{"formula": "Ir5Al8", "sg": "Pm-3m", "case": "(111) surface, slab: large", "xc": "BEEF-vdW, on RPBE's structures", "energy of adsorption E_ad of fluorine at the BEEF-vdW level [eV]": -1.65}